Computed values

H (P63/mmc), at 4 GPa by DFT (LDA) -> lowest ω_opt(Γ) (< 0 if imaginary) -253.2 cm-1
Ge3Si7 (I-4m2) by GFN1-xTB (tight binding) -> lowest ω_opt(Γ) (< 0 if imaginary) 66.10 cm-1
In3Ga3As4P2 (P3m1) by DFT-PBEsol -> lowest ω_opt(Γ) (< 0 if imaginary) 31.58 cm-1, average κL at 300 K 13.66 W m⁻¹ K⁻¹, lattice contribution to the thermal conductivity normal to the c axis at 300 K 15.70 W m⁻¹ K⁻¹, mean phonon thermal conductivity κph at 300 K, excluding phonon-isotope scattering 13.76 W m⁻¹ K⁻¹
Ca2Co4B4ON (Cmmm), uniaxial strain ε = -1.2% along [100] by DFT-r2SCAN -> lowest ω_opt(Γ) (< 0 if imaginary) 178.6 cm-1
TiAuAl (F-43m) by PBEsol0 -> lowest ω_opt(Γ) (< 0 if imaginary) 240.8 cm-1
Hg3As2I2 (P-1), keeping the Hg3Sb2I2 lattice by r2SCAN+D3(BJ) -> lowest ω_opt(Γ) (< 0 if imaginary) 20.01 cm-1
La4PAsSb2 (P2/m), uniaxial strain ε = +0.5% along [001] by DFT-r2SCAN -> lowest ω_opt(Γ) (< 0 if imaginary) 69.82 cm-1
CaAgSb (F-43m) by DFT-PBEsol -> lowest ω_opt(Γ) (< 0 if imaginary) 123.7 cm-1